Q: What does hybrid DFT (HSE06) give for Ca$_2$LaO$_6$Ta (010) (C2/m, #12) (film 5.9 angstroms in thickness)?
A: The average nearest-neighbor distance ⟨d$_{NN}$⟩ is 2.074 Å, the z$_{max}$ − z$_{min}$ of the slab's atomic positions is 4.753 Å and the smallest interatomic separation is 1.834 Å.

Task: estimate the PET-OMat-S (machine-learned potential) result for O$_6$SrV$_2$ (001) (C2/c, #15) (film 5.6 angstroms in thickness).
Answer: γ$_{surf}$ 0.3 J m⁻²

Q: What does PET-MAD-S 1.6 (machine-learned potential) give for the V$_{\mathrm{Ga}}^{0}$ defect (site 2 of 2) in As$_2$GaIn (I$\bar{4}$2m, #121) (32-atom simulation cell, with respect to the elemental phases)?
A: The defect formation energy is 3.6 eV.

Task: estimate the DFT (r2SCAN) result for a neutral Cu interstitial in CsMnVCl6 (P312) (27-atom cell) (remark: doubtful).
Answer: density of electronic states g(E) within roughly 0.4 eV on either side of the Fermi level 0.268 states/eV per atom

Task: estimate the HISS result for the (010) surface of Ba2N2At (C2/c) (8.8 Å film).
Answer: calculated minimum direct energy gap 1.179 eV

Q: What does DFT (r2SCAN) give for La$_2$Mn$_2$O$_3$Se$_2$ (100) (I4/mmm, #139) (film 6.0 angstroms in thickness) (remark: not the ground state)?
A: The net magnetic moment μ is 1.1 μB/atom.

Task: estimate the rVV10 result for a freestanding sheet of Pd$_2$S$_3$Se (Pc, #7) (layer number N = 1).
Answer: formation energy from the elements -0.3 eV/atom

Q: What does DFT (r2SCAN) give for the Mn$_{\mathrm{Pt}}$ defect (site 3 of 3) in Fe$_4$NiPt$_5$ (P4/mmm, #123) (x_Mn = 10%)?
A: The density of electronic states g(E) within roughly 0.4 eV on either side of the Fermi level is 0.748 states/eV per atom, the spin polarisation in the vicinity of the Fermi level is -57.90 %, the net spin magnetic moment per cell is 33.92 Bohr magnetons and the largest single-site spin moment (m$_{max}$) is 3.875 Bohr magnetons.

Q: What does hybrid DFT (HSE06) give for the Ge$_{\mathrm{Al}}$ defect in Ag$_3$Al$_2$Au$_8$ (Cmmm, #65) (1 out of 4) (remark: doubtful: it relaxed to a cell whose proportions differ from the given one's by over 8%)?
A: The density of electronic states g(E) within roughly 0.4 eV on either side of the Fermi level is 0.269 states/eV per atom.

Task: estimate the hybrid DFT (HSE06) result for the P$_{\mathrm{Se}}$ defect in Hg$_4$SSe$_2$Te (Pmm2, #25) (1 out of 8).
Answer: calculated energy separation between the highest filled and lowest empty states 0.000 eV

Task: estimate the DFT-PBEsol result for the (001) surface of PtNi2 (I41/amd) (5.5 Å film).
Answer: average nearest-neighbor distance ⟨d$_{NN}$⟩ 2.491 Å, z$_{max}$ − z$_{min}$ of the slab's atomic positions 3.529 Å and smallest interatomic separation 2.471 Å

Q: What does HSE12 give for YPd3Au4 (I4/mmm)?
A: The density of electronic states g(E) within roughly 0.2 eV on either side of the Fermi level is 0.346 states/eV per atom.

Task: estimate the r2SCAN+D3(BJ) result for the Bi$_{\mathrm{S}}$ defect in GeS$_2$ (I$\bar{4}$2d, #122) (1 out of 20).
Answer: energy of substitution 1.6 eV

Task: estimate the CAM-B3LYP result for the Cu$_{\mathrm{Si}}$ defect in HP3-S$_2$Si (1 out of 8).
Answer: calculated largest spacing between adjacent energy levels near the Fermi level 3.517 eV, calculated energy separation between the highest filled and lowest empty states 0.000 eV, net spin magnetic moment per cell 1 Bohr magnetons and largest single-site spin moment (m$_{max}$) 0.137 Bohr magnetons

Task: estimate the DD-RSH-CAM result for F substituting for O (4-fold site) in LiO2 (P21/c) (1 in 32).
Answer: largest single-site spin moment (m$_{max}$) 0.461 Bohr magnetons

Task: estimate the DFT-PBEsol result for the Ga$_{\mathrm{Nb}}$ defect (12-fold site) in Nb$_5$Te$_4$ (I4/m, #87) (1 out of 25).
Answer: energy of substitution 1.1 eV

Task: estimate the hybrid DFT (HSE06) result for CoNi$_2$V$_3$ (110) (P4/mmm, #123) (film 5.3 angstroms in thickness).
Answer: workfunction 4.3 eV

Task: estimate the r2SCAN+D3(BJ)-ATM result for the S$_{\mathrm{N}}$ defect in B$_5$N$_4$P (I$\bar{4}$, #82) (1 out of 16).
Answer: energy of substitution 5.0 eV

Q: What does hybrid DFT (HSE06) give for KNa$_2$Se$_4$V (I$\bar{4}$2m, #121)?
A: The V/N is 30 A^3/atom.

Q: What does hybrid DFT (HSE06) give for Pd3Se4 (C2/m)?
A: The formation energy from the elements is -0.3 eV/atom.

Q: What does DFT (LDA) give for Pb substituting for Ag in TiMo5IrAg (Pmm2) (1 in 4) (remark: doubtful: it includes the strain energy of another functional's geometry)?
A: The energy of substitution is 0.3 eV.

Task: estimate the hybrid DFT (HSE06) result for the (11-20) surface of In2Al3P3Sb2 (R3m) (8.3 Å film).
Answer: electron affinity (EA) 3.8 eV

Q: What does DFT (LDA) give for a neutral Ti vacancy (site 2 of 2) in Zr4Ti3N7 (P-1) (28-atom cell, from the pure elements) (remark: doubtful: it includes the strain energy of another functional's geometry)?
A: The defect formation energy is 3.9 eV.

Task: estimate the SG4 result for the Ta$_{\mathrm{Ru}}$ defect in B$_3$Ru$_2$ (P6$_3$/mmc, #194) (1 out of 16).
Answer: density of electronic states g(E) within roughly 0.4 eV on either side of the Fermi level 0.236 states/eV per atom